Computed values

the (0001) ReRu3 surface in P6_3/mmc (8.7-Å-thick slab) was studied in PBE, where its electron work function equals 4.93 eV.